First-principles data

Q: What does RPBE//rev-vdW-DF2 give for the reaction 50/3 CuAl2(s) + [Cu(Me-amd)]2(g) → 8/3 Al4C3(s) + 56/3 CuAl(s) + 4 AlN(s) + 9 H2(g) (Me-amd: N,N'-dimethylacetamidinate) (remark: this method missed its lab check, putting depositions too far uphill)?
A: The electronic reaction energy is -9.84 eV, the reaction free energy with each gas at 1 bar (200 °C) is -14.90 eV, the reaction free energy with each gas at 1 bar (300 °C) is -15.51 eV and the reaction free energy with each gas at 1 bar (400 °C) is -16.13 eV.